Computed values

[DFT (r2SCAN)] Cu3Mo2O9 (P-1), Zn substituting for Cu (site 1 of 3), 1 in 6: lattice constant a = 7.280 Å, lattice constant b = 7.903 Å, lattice constant c = 8.155 Å, mean distance from the doped site to its 4 nearest neighbours = 2.008 Å, change in volume per atom = 1.776 %
[DFT-PBEsol] BeMg2Hg2Se3Te2 (Cm, #8) (remark: doubtful: two programs disagree under PBEsol): hole mass (harmonic mean over directions) = 0.201 m_e
[DFT (r2SCAN)] triclinic WCuO4, Ca_W center, 1-in-4 replacement (remark: not the ground state; doubtful): theoretical widest gap near the Fermi level = 1.509 eV [measured: undoped WCuO4 (P-1): band gap 2.3 eV]
[MS-B86bl] vanadium chromium iron silicide (VCrFeSi) (F-43m, #216), Si_Cr⁰ center, 32-atom supercell, referenced to the pure elements (remark: doubtful: it includes the strain energy of another functional's geometry): formation energy = 0.92 eV